First-principles data

formula  space group  system  method  mean LTC at room temperature and 50 nm grain size from BTE calculations with the r2SCAN meta-GGA after changing one element's atomic mass [W m⁻¹ K⁻¹]
Li2CeP2  P-3m1  temperature: 300, grain: 50, mass of: Ce, mass: 232.0  Boltzmann equation in r²SCAN+rVV10, with Ce's mass set to 232  3.84
Ag2InIrO4  P-31m  temperature: 300, grain: 50, mass of: In, mass: 27.0  Boltzmann equation in r²SCAN, with In's mass set to 27  6.39